Simulation summary

r2SCAN predicts that ThRu2Si2 (I4/mmm) has an electronic density of states near the Fermi level (within about 0.2 eV) of 0.445 states/eV per atom.
RPBE predicts that Ta3Ga (Pm-3n) has an electronic density of states near the Fermi level (within about 0.2 eV) of 1.410 states/eV per atom.
PBEsol gives Mo3Al5 (P4/mmm) an electronic density of states near the Fermi level (within about 0.2 eV) of 0.722 states/eV per atom.
PBEsol predicts that Zr2PbO3 (P-6m2) (at 3 GPa) has an electronic density of states near the Fermi level (within about 0.2 eV) of 0.508 states/eV per atom.
PBE predicts that Al3Ni2 (R-3m) (+2% strain along the [0001] axis, no transverse cell relaxation) has an electronic density of states near the Fermi level (within about 0.2 eV) of 0.655 states/eV per atom, a total energy per atom referenced to zero strain of 3.445 meV per atom and a uniaxial normal stress (compression negative) of 3.579 GPa.
PBE gives Mg2CuO3 (Immm) (uniaxial strain ε = +0.8% along [010]) an electronic density of states near the Fermi level (within about 0.2 eV) of 0.474 states/eV per atom, a spin polarization near the Fermi level of -76.12 %, a maximum spin magnetic moment on a single atom of 0.588 μ_B, a total energy per atom referenced to zero strain of 0.135 meV per atom and a uniaxial normal stress (compression negative) of 1.193 GPa.
TPSS predicts that PtAgCuAl (Pmmm) (uniaxial strain ε = +1% along [010]) has an electronic density of states near the Fermi level (within about 0.2 eV) of 0.359 states/eV per atom and a ⟨v_F⟩ of 7.340 10⁵ m/s.
PBEsol predicts that FeRu (P4/mmm) (remark: doubtful) has an electronic density of states near the Fermi level (within about 0.2 eV) of 1.347 states/eV per atom and a ⟨v_F⟩ of 4.440 10⁵ m/s.